Fe(110) with an adatom, reaction FeCl2(py)* → FeCl2(py)(g) (py = pyridine) at the added Fe atom (originally bonded to 4 Fe), 1.44 nm^2 surface supercell
functional: r2SCAN+rVV10
remark: not checked against measurements; a state may be metastable
desorption energy of the etch product: 5.39 eV

surface-fluorinated monoclinic ZrO2(-111) (F coverage: 18.0 atoms/nm²), reaction Zr(CH3CN)* + 4 F* → Zr vacancy + ZrF4(CH3CN)(g) at a top Zr atom (originally bonded to 6 F; already out on the surface, 6.4 Å from its lattice site), rebuilt surface geometry, in-plane cell area 1.33 nm²
functional: ωB97M-V//r2SCAN+rVV10
remark: not checked against measurements; includes a rearrangement of the surface; the surface has many rebuilt forms, and lower ones may exist; the surface is metastable, as it has a lower form
desorption energy of the etch product: 3.29 eV

β-phase ZrF4(100) with a single added ZrF4 unit, reaction Zr(OiPr)3* + F* → ZrF(OiPr)3(g) at the added Zr atom (originally bonded to 6 F), 1.54 nm^2 surface supercell
functional: rev-vdW-DF2//r2SCAN+rVV10
remark: not checked against measurements
desorption energy of the etch product: 2.09 eV

MgF2(110), reaction Mg(Me2amd)2* → Mg vacancy + Mg(Me2amd)2(g) (Me2amd = N,N'-dimethylacetamidinate) at a top Mg atom (originally bonded to 5 F), 1.58 nm² cell
functional: HSE06-D3(BJ)//r2SCAN+rVV10
remark: not checked against measurements; a state may be metastable; crowded by its periodic images
desorption energy of the etch product: 3.92 eV

SnF4(001) slab, reaction Sn(OH)2* + 2 F* → Sn vacancy + SnF2(OH)2(g) at a top Sn atom (originally bonded to 6 F), 1.65 nm^2 surface supercell
functional: r2SCAN+rVV10
remark: not checked against measurements
desorption energy of the etch product: 5.12 eV